compound; method; minimum adatom–Ag distance in the ground-state adsorption geometry [Å]; height h at the preferred adsorption site, above the top atom of the clean surface [Å]; Bader charge at the most stable site [e]; adatom local spin magnetic moment, magnitude, by Hirshfeld analysis at the energetically most favourable site [μ_B]; ΔE_hcp-fcc [eV]
one adsorbed Al atom on an Ag(111) substrate; r2SCAN+rVV10; 2.58; 1.91; 0.78; 0.00; 0.024